Calculated properties

PBEsol predicts that a (110) slab of gallium phosphide (13.5 Å thick layer) has a mean distance to the nearest neighbour of 2.337 Å, a distance between the film's outermost nuclei of 11.95 Å and a shortest distance between two atoms of 2.317 Å.
PBEsol gives a (111) slab of cesium tin(IV) iodide [Fm-3m, cubic] (13.3 Å thick layer) a mean distance to the nearest neighbour of 3.113 Å, a distance between the film's outermost nuclei of 9.990 Å and a shortest distance between two atoms of 2.858 Å.